Crystal & System & Functional & d$_{min}$(B-Cu) [Å] & Bader charge of the B solute [e] & Increase in normal expansion over the pure, solute-free grain boundary [Å] \\
\hline
B at the Σ11 (113)[1$\bar{1}$0] symmetric tilt grain boundary in fcc Cu & interstitial site, solute coverage 3.14 atoms/nm² & r2SCAN & 2.01 & -0.32 & 0.08 \\